DFT results

1. orthorhombic Ru₂Si (Pnma), freestanding 0.8-nm-thick (010)-oriented thin film, 4 atomic layers: DFT-r2SCAN optimized spacing between layers 1 and 2, counted from the top surface 1.980 Å, optimized spacing between layers 2 and 3, counted from the top surface 2.005 Å, optimized spacing between layers 3 and 4, counted from the top surface 1.980 Å
2. MoSi2 (I4/mmm), free-standing 1.19 nm thick (101) film, 12 atomic layers, both faces Si-terminated and cut 0.99 Å above the next Mo layer, with 7.4 H atoms/nm² adsorbed in an ordered layer on the top face: DFT-r2SCAN optimized spacing between layers 1 and 2, counted from the top surface 0.834 Å, optimized spacing between layers 2 and 3, counted from the top surface 0.967 Å, optimized spacing between layers 3 and 4, counted from the top surface 0.957 Å
3. cubic AuAl₂ (Fm3̄m), freestanding 2.9-nm-thick (100)-oriented thin film, 19 atomic layers, both faces Al-terminated: DFT-r2SCAN optimized spacing between layers 1 and 2, counted from the top surface 1.472 Å, optimized spacing between layers 2 and 3, counted from the top surface 1.495 Å, optimized spacing between layers 3 and 4, counted from the top surface 1.507 Å
4. WC (P-6m2), free-standing 0.71 nm thick (0001) film, 5 atomic layers, both faces W-terminated, with 6.8 O atoms/nm² adsorbed in an ordered layer on the top face: DFT-r2SCAN optimized spacing between layers 1 and 2, counted from the top surface 1.385 Å, optimized spacing between layers 2 and 3, counted from the top surface 1.431 Å, optimized spacing between layers 3 and 4, counted from the top surface 1.441 Å